## Al0.875In0.125P/Al0.9375Ga0.0625As0.9375Sb0.0625 heterostructure, pseudomorphic on GaAs(001)
HSE06 + spin-orbit coupling results
electron barrier from the first layer into the second: 0.332 eV
hole barrier from the first layer into the second: -0.493 eV
calculated first layer's gap: 1.949 eV
calculated second layer's gap: 1.788 eV

## hexagonal GaN(10-10)/Sr3P2O8(0001) interface
r2SCAN+rVV10 with HSE06 band edges results
valence offset (film less substrate): 2.73 eV
conduction offset (film less substrate): -1.61 eV

## amorphous Ti0.9Ca0.1O1.9/GaN
r2SCAN with hybrid band edges results
remark: a learned potential made the glass; this method failed a lab check: barrier for electrons
electron barrier: 0.606 eV

## R-3m Bi2Se3(0001) on I4/mmm Ba2HfS4(001)
r2SCAN+rVV10 with HSE06 band edges results
valence offset (film less substrate): -0.48 eV

## Ti3Cu4 on AlGaAs2(110)
DFT (r2SCAN) results
interface energy: 0.25 J/m²

## ferroelectric orthorhombic ZrO2(210)/TiAl(101) interface
r2SCAN+rVV10 results
remark: this method missed its lab check
static permittivity of the film along the normal: 22.5

## LiH(100)/BaF2(110) interface
r2SCAN+rVV10 with HSE06 band edges results
valence offset (film less substrate): 4.21 eV
conduction offset (film less substrate): -0.67 eV

## interface between MgRh and AlN(0001)
DFT (r2SCAN) results
interface energy: 2.03 J/m²